PBEsol predicts that UNi5 (space group F-43m) (+3% biaxial strain in the (001) plane, other dimensions held) (remark: without LO-TO splitting) has a highest zone-center phonon frequency of 369 cm⁻¹.
r2SCAN+rVV10 gives quaternary Heusler CrFeCoGe a lowest optical phonon at the zone centre (negative if imaginary) of 234.2 cm⁻¹.
LDA predicts that CaIn2SnO6 (space group R-3, no. 148) (remark: doubtful: it includes the strain energy of another functional's geometry) has a formation energy of -2.31 eV per atom.
PBEsol+D3 predicts that NaInO2 (space group R-3m, no. 166) has a volume of 12.3 Å³ per atom.